[DFT-HSE06] HfO2 (space group Pca2_1), defect pair of an Y atom occupying a Hf lattice site and an O-site vacancy, charge +2, spin 1/2, on the O site with 3 Hf at a mean 2.10 Å, about C1 symmetry, nucleus: O with 3 Hf at 2.11 to 2.17 Å and 1 Y at 2.82 Å, 2.63 Å from the atom with the most spin (remark: the electron may be partly the host's own): isotropic ¹⁷O hyperfine coupling a = -8.03 MHz, axial ¹⁷O hyperfine coupling b (A∥ = a + 2b) = -5.57 MHz, quadrupole coupling eQVzz/h of ¹⁷O = -1.58 MHz, field-gradient asymmetry η = 0.81, net spin on the atom (in its Voronoi cell) = 0.031 electrons, net s spin on the atom (in its PAW sphere) = 0.001 electrons
[DFT-HSE06] alpha-Al2O3, Cr atom occupying an Al lattice site, charge -1, spin 2, about C1 symmetry, nucleus: O with 3 Al at 1.81 to 1.93 Å and 1 Cr at 2.17 Å, 2.17 Å from the atom with the most spin: isotropic ¹⁷O hyperfine coupling a = -8.23 MHz, axial ¹⁷O hyperfine coupling b (A∥ = a + 2b) = -1.03 MHz, quadrupole coupling eQVzz/h of ¹⁷O = 2.66 MHz, field-gradient asymmetry η = 0.62, net spin on the atom (in its Voronoi cell) = 0.044 electrons, net s spin on the atom (in its PAW sphere) = 0.003 electrons
[DD-PBE0 on HSE06 geometries] m-ZrO2, defect pair of a Sc atom occupying a Zr lattice site and a Ta atom occupying a Zr lattice site, charge +1, spin 1/2, about C1 symmetry, nucleus: O with 3 Zr at 2.05 to 2.20 Å, 2.71 Å from the atom with the most spin: isotropic ¹⁷O hyperfine coupling a = -9.99 MHz, axial ¹⁷O hyperfine coupling b (A∥ = a + 2b) = -10.2 MHz, quadrupole coupling eQVzz/h of ¹⁷O = -1.56 MHz, net spin on the atom (in its Voronoi cell) = 0.059 electrons